DFT results

Q: What does r²SCAN on HSE06 geometries give for the Ge_{Si}-Al_{Si} complex in α-quartz silica (charge 0, spin 1/2, about C1 symmetry, nucleus: O with 1 Si at 1.62 Å and 1 Ge at 1.71 Å, 2.82 Å from the atom with the most spin) (remark: HSE06, which gave the structure, may spread the hole too far; in a test radical the isotropic part was over 25% off the all-electron value)?
A: The a_iso(¹⁷O) is -1.10 MHz and the anisotropic ¹⁷O hyperfine coupling constant b (A∥ = a + 2b) is -7.25 MHz.

Q: What does PBEsol on HSE06 geometries give for the Oᵢ-Hᵢ complex in monoclinic hafnium oxide (charge 0, spin 1/2, about C1 symmetry, nucleus: O with 1 H at 0.97 Å and 3 Hf at 2.26 to 2.38 Å, part of the defect, 2.02 Å from the atom with the most spin) (remark: this charge is never the stable one)?
A: The a_iso(¹⁷O) is -57.9 MHz, the anisotropic ¹⁷O hyperfine coupling constant b (A∥ = a + 2b) is -44.9 MHz, the e²qQ/h for ¹⁷O is 4.33 MHz and the spin-up minus spin-down electron count in the atom's Voronoi cell is 0.260 electrons.